Calculated properties

AuBa$_2$P (R$\bar{3}$m), (11$\bar{2}$0) face, 13.9 Å slab by HSE06 -> valence band maximum below the vacuum level 3.46 eV